DFT results

1. SrHSCl in P63mc: optB88-vdW theoretical VBM–CBM gap 3.9 eV
2. Hf2CSe MAX phase: PBEsol ρ(300 K) 13 μΩ cm
3. SrMg2In2 in I4/mmm: r²SCAN (remark: without LO-TO splitting) ω_max(Γ) 290 cm^-1
4. Mn3BiI3 in Pm, cell parameters taken from Zn3BiI3: HSE06 (remark: doubtful) theoretical VBM–CBM gap 0.6 eV
5. ordered V2Ge0.5Si0.5N in P-6m2: r²SCAN heat of formation -0.8 eV/atom
6. Pb3Sn3S4Se2 in P3m1, +1% uniaxial strain along [0001]: PBEsol total energy per atom referenced to zero strain 0.405 meV atom⁻¹, uniaxial stress σ (positive in tension) 0.515 GPa
7. yttrium hexaboride in Pm-3m: HSE06 softest optical mode frequency at q = 0 (negative if unstable) 122.3 cm^-1
8. ordered Mg0.6Zn0.4O in C2/m: PBEsol incompressibility 168 GPa
9. Ba2SrWO6 in R-3: PBEsol (remark: doubtful) theoretical VBM–CBM gap 3.0 eV
10. W2Si in P-3m1: SevenNet-0 (machine-learned potential) mean atomic volume 15 A^3/atom
11. Nd2Ir3Pt in R-3m: PBEsol DOS within ~0.4 eV of EF 2.389 states/eV per atom, spin polarization near EF 76.44 %, maximum site-projected spin moment 3.014 μ_B, mixing enthalpy with respect to Fd-3m NdPt2 and Fd-3m NdIr2 9.290 meV atom⁻¹
12. BiSF in P63mc: PET-MAD-S 1.6 (machine-learned potential) average κL at 300 K 2.506 W/mK, lattice thermal conductivity κ⊥ (normal to c) at 300 K 3.261 W/mK, phonon thermal conductivity along the c-axis at 300 K 0.996 W/mK, Tr(κL)/3 at 300 K with zero isotopic mass variance 2.507 W/mK
13. Zn4SSe2Te in Pmm2: LDA mean atomic volume 22 A^3/atom
14. V9TiRe2 in Cmmm: r²SCAN DOS within ~0.4 eV of EF 1.235 states/eV per atom, isotropic shear modulus μ (Hill approximation) 52.36 GPa, polycrystalline Young's modulus (Hill) 145.4 GPa, maximum zone-centre vibrational frequency of the computational cell 298.7 cm^-1, mixing enthalpy with respect to P4/mmm V3Re and P4/mmm V3Ti -0.877 meV atom⁻¹, polycrystalline Poisson's ratio ν (Hill average) 0.388
15. Ge5C3 in R3m: GFN1-xTB (tight binding) softest optical mode frequency at q = 0 (negative if unstable) 45.36 cm^-1
16. K2ThPbSeS3 in Pm: PBEsol polycrystalline transverse sound velocity 2.066 km/s, Debye temperature (elastic) 223.7 K